Calculated properties

Within harmonic transition-state theory on RPBE//rev-vdW-DF2, CH$_{3}$OH* → CH$_{2}$OH* + H* on Mo(321) precovered with 6.3 Br/nm² (1.11 nm² cell) (remark: the layer rearranges into a higher form than its reference, and a lower one may exist; any barrier to entering the layer is left out) is found to have a common logarithm of the reaction probability per surface collision from the gas phase at 300 °C, layer blocking not included of -14.0.

TaBr$_{5}$(ads) → TaBr$_{4}$(ads) + Br(ads) on Si-terminated TaSi$_{2}$(10-12), N(CH$_{3}$)$_{2}$-precovered at 3.9 nm⁻² (1.53 nm² cell) was studied in harmonic transition-state theory on optB88-vdW//rev-vdW-DF2 (remark: the same calculation in rev-vdW-DF2 missed its lab check on clean surfaces' barriers; the surface itself rearranges; may be too fast, as any rise to the separated fragments isn't counted), where its common logarithm of the reaction probability per surface collision from the gas phase at 300 °C, layer blocking not included equals -2.3.

Within harmonic transition-state theory on RPBE//rev-vdW-DF2, the reaction Ru(C2H5)Cp(CO)2* → Ru(C2H5)Cp(CO)* + CO* on Ru(0001) precovered with 10.1 O per nm² (1.59 nm² cell) (remark: any barrier to entering the layer is left out; may be too fast, as any rise to the separated fragments isn't counted) is found to have a common logarithm of the reaction probability per surface collision from the gas phase at 300 °C, layer blocking not included of -23.2.

Within harmonic transition-state theory on rev-vdW-DF2, the reaction Al(EtCp)Cl2* → Al(EtCp)Cl* + Cl* on Al-terminated NiAl(100) (remark: this method missed its lab check on barriers) is found to have a reactive sticking coefficient at 300 °C (log10) of 0.0.

the reaction Ru(tmm)(CO)3* → Ru(CO)3* + tmm* on Al-terminated RuAl(100) precovered with 3.1 CH3CH(CH2)CH3 per nm² (1.61 nm² cell, tmm: trimethylenemethane) was studied in harmonic transition-state theory on RPBE//rev-vdW-DF2 (remark: only an estimate, as no saddle converged; may be too fast, as any rise to the separated fragments isn't counted), where its common logarithm of the reaction probability per surface collision from the gas phase at 300 °C, layer blocking not included equals -45.8.

Within harmonic transition-state theory on optB88-vdW//rev-vdW-DF2, RhF$_{6}$* → RhF$_{5}$* + F* on Rh(111) precovered with 6.0 CH$_{3}$/nm² (1.01 nm² cell) (remark: the same calculation in rev-vdW-DF2 missed its lab check on clean surfaces' barriers; the search may have missed a lower arrangement of the layer; any barrier to entering the layer is left out; may be too fast, as any rise to the separated fragments isn't counted) is found to have a common logarithm of the reaction probability per surface collision from the gas phase at 300 °C, layer blocking not included of 0.0.

Within harmonic transition-state theory on optB88-vdW//rev-vdW-DF2, the reaction CH3OH* → CH3O* + H* on Ir(111) precovered with 1.9 (MeCp) per nm² (1.61 nm² cell) (remark: the same calculation in rev-vdW-DF2 missed its lab check on clean surfaces' barriers; any barrier to entering the layer is left out) is found to have a common logarithm of the reaction probability per surface collision from the gas phase at 300 °C, layer blocking not included of -3.3.

Si$_{3}$H$_{8}$(ads) → SiH$_{3}$SiHSiH$_{3}$(ads) + H(ads) on Si-terminated NiSi$_{2}$(111), CH$_{2}$CHCH$_{2}$-precovered at 5.2 nm⁻² (1.15 nm² cell) was studied in harmonic transition-state theory on r2SCAN+rVV10//rev-vdW-DF2 (remark: the same calculation in rev-vdW-DF2 missed its lab check on clean surfaces' barriers; the layer has a lower arrangement that the search missed; the surface itself rearranges; the layer rearranges into a lower form than its reference; the search may have missed a lower arrangement of the layer; the barrier may be too low, as DFT didn't follow the whole path), where its common logarithm of the reaction probability per surface collision from the gas phase at 300 °C, layer blocking not included equals -11.9.

Within harmonic transition-state theory on RPBE//rev-vdW-DF2, hydrogen loss from adsorbed Si$_{3}$H$_{8}$ (Si$_{3}$H$_{8}$* → SiH$_{3}$SiHSiH$_{3}$* + H*) on the Mo/Si-terminated (110) slab of tetragonal MoSi$_{2}$ (remark: it probably has a faster way to split) is found to have a reactive sticking coefficient at 300 °C (log10) of 0.0.

the reaction PtCl2(CO)2* → PtCl(CO)2* + Cl* on Si-terminated PtSi(011) (axes b < a < c) precovered with 17.7 Pt per nm² (1.58 nm² cell) was studied in harmonic transition-state theory on rev-vdW-DF2 (remark: this method missed its lab check on clean surfaces' barriers; the surface itself rearranges; may be too fast, as any rise to the separated fragments isn't counted), where its reactive sticking coefficient at 300 °C (log10) equals 0.0.

the reaction Co(tmeda)Cl2* → CoCl2* + tmeda* on Si-terminated CoSi2(111) precovered with 2.7 N(CH3)2 per nm² (1.49 nm² cell, tmeda: tetramethylethylenediamine) was studied in harmonic transition-state theory on r2SCAN+rVV10//rev-vdW-DF2 (remark: the same calculation in rev-vdW-DF2 missed its lab check on clean surfaces' barriers; DFT didn't follow the whole path; may be too fast, as any rise to the separated fragments isn't counted; further bonds break past the saddle), where its common logarithm of the reaction probability per surface collision from the gas phase at 300 °C, layer blocking not included equals -2.8.

Within harmonic transition-state theory on optB88-vdW//rev-vdW-DF2, the reaction ScCp2Cl* → ScCp2* + Cl* on Al/Sc-terminated Al3Sc(111) precovered with 10.3 Sc per nm² (2.03 nm² cell) (remark: the same calculation in rev-vdW-DF2 missed its lab check on clean surfaces' barriers; the program warned about an electronic state; may be too fast, as any rise to the separated fragments isn't counted) is found to have a reactive sticking coefficient at 300 °C (log10) of 0.0.

the elementary step SiH$_{3}$CH$_{3}$* → CH$_{3}$* + SiH$_{3}$* on the Si-terminated tetragonal WSi$_{2}$(112) slab bearing 6.4 Br per nm² (1.24 nm² cell) was studied in harmonic transition-state theory on optB88-vdW//rev-vdW-DF2 (remark: the same calculation in rev-vdW-DF2 missed its lab check on clean surfaces' barriers; the layer has a lower arrangement that the search missed; the surface itself rearranges; the layer rearranges into a higher form than its reference, and a lower one may exist; only an estimate, as no saddle converged), where its common logarithm of the reaction probability per surface collision from the gas phase at 300 °C, layer blocking not included equals -22.3.

Within harmonic transition-state theory on RPBE//rev-vdW-DF2, SiCl$_{4}$(ads) → SiCl$_{3}$(ads) + Cl(ads) on Si-terminated Mo$_{3}$Si(110) at an Cl precoverage of 7.4 nm⁻² (1.35 nm² cell) (remark: the layer rearranges into a higher form than its reference, and a lower one may exist; may be too fast, as any rise to the separated fragments isn't counted) is found to have a common logarithm of the reaction probability per surface collision from the gas phase at 300 °C, layer blocking not included of -31.2.

Within harmonic transition-state theory on r2SCAN+rVV10//rev-vdW-DF2, Si$_{2}$H$_{6}$* → 2 SiH$_{3}$* on I-precovered, Si-terminated NbSi$_{2}$(10-12) (5.2 I nm⁻²) (1.53 nm² cell) (remark: the same calculation in rev-vdW-DF2 missed its lab check on clean surfaces' barriers; the layer rearranges into a higher form than its reference, and a lower one may exist; any barrier to entering the layer is left out; no saddle, and the path may rise further) is found to have a common logarithm of the reaction probability per surface collision from the gas phase at 300 °C, layer blocking not included of -16.5.

the reaction Ni(CO)4* → Ni(CO)3* + CO* on Ni-terminated δ-Ni2Si(100) (axes b < a < c) precovered with 3.8 CO per nm² (1.05 nm² cell) was studied in harmonic transition-state theory on r2SCAN+rVV10//rev-vdW-DF2 (remark: the same calculation in rev-vdW-DF2 missed its lab check on clean surfaces' barriers; the layer rearranges into a higher form than its reference, and a lower one may exist; only an estimate, as no saddle converged; may be too fast, as any rise to the separated fragments isn't counted), where its common logarithm of the reaction probability per surface collision from the gas phase at 300 °C, layer blocking not included equals 0.0.